Computed values

Compound	Symmetry	Method	Computed smallest direct gap [eV]	Computed Eg (with SOC) [eV]
Bi2CrSe4Cl	C2/m	r2SCAN+rVV10	1.12	0.89
NaCdGaF₆	P-31c, #163	HSE	6.66	6.64